rhombohedral C2 Na3 Pd1 (R-3m, #166) was studied in r2SCAN, where its ΔR between polarizations at 633 nm equals 5 points.
cubic F6 K1 Ti2 (Fm-3m, #225) was studied in r2SCAN, where its ΔR between polarizations at 633 nm equals 0 points, its ⟨ε2^inter⟩ (λ = 800–2500 nm) equals 0.0, its volume-normalized absorption cross-section of a small spherical particle in water, averaged over λ = 700–1350 nm equals 31.4 μm² per μm³ and its volume-normalized absorption cross-section of a small spherical particle in water, averaged over λ = 400–700 nm equals 0.6 μm² per μm³.